Task: estimate the r2SCAN result for a neutral N interstitial in Ta2W3Mo2 [C2/m] (28-atom cell).
Answer: max. displacement of host atoms 0.346 Å